First-principles data

wurtz-kesterite Ag2ZnSiS4
functional: AMSET without the carriers' screening of phonons (r²SCAN's bands fitted to HSE06's, with spin-orbit coupling)
hole mobility at 600 K (AMSET): 3 cm²/(V s)
p-type PF_max (AMSET, 600 K): 3.9 μW/(cm K²)
p-type Seebeck coefficient S (10¹⁹ cm⁻³, 600 K, AMSET): 453 μV/K
ZT_max (p-type, T = 600 K, κph assumed): 0.19
AMSET hole mobility along the second-best axis at 600 K: 3 cm²/(V s)
polar optical phonon scattering rate of holes in the pure crystal at 600 K: 245.8 per ps

CuBe2GaTe4 (space group I-42m, tetragonal)
functional: AMSET without the carriers' screening of phonons (r²SCAN's bands fitted to HSE06's, with spin-orbit coupling)
hole mobility at 600 K (AMSET): 97 cm²/(V s)
p-type PF_max (AMSET, 600 K): 22.1 μW/(cm K²)
p-type Seebeck coefficient S (10¹⁹ cm⁻³, 600 K, AMSET): 330 μV/K
ZT_max (p-type, T = 600 K, κph assumed): 0.74
AMSET hole mobility along the second-best axis at 600 K: 101 cm²/(V s)
polar optical phonon scattering rate of holes in the pure crystal at 600 K: 36.8 per ps

stannite-type CuZn2InSe4, temperature: 600, bands: hse06, carriers: holes, doping: 19
functional: AMSET without the carriers' screening of phonons (r²SCAN's bands fitted to HSE06's, with spin-orbit coupling)
hole mobility at 600 K (AMSET): 18 cm²/(V s)
AMSET hole mobility along the second-best axis at 600 K: 18 cm²/(V s)
relative contribution of polar optical phonons to hole scattering in the pure crystal at 600 K: 97 %
polar optical phonon scattering rate of holes in the pure crystal at 600 K: 111.6 per ps
μp from AMSET at 600 K and 10¹⁹ holes/cm³: 15 cm²/(V s)
AMSET electrical conductivity at 600 K for a hole concentration of 10¹⁹ cm⁻³: 24 S/cm

CuZn2GaTe4 (space group I-42m, tetragonal)
functional: AMSET without the carriers' screening of phonons (r²SCAN's bands fitted to HSE06's, with spin-orbit coupling)
hole mobility at 600 K (AMSET): 56 cm²/(V s)
p-type PF_max (AMSET, 600 K): 19.8 μW/(cm K²)
p-type Seebeck coefficient S (10¹⁹ cm⁻³, 600 K, AMSET): 359 μV/K
ZT_max (p-type, T = 600 K, κph assumed): 0.71
AMSET hole mobility along the second-best axis at 600 K: 55 cm²/(V s)
polar optical phonon scattering rate of holes in the pure crystal at 600 K: 59.0 per ps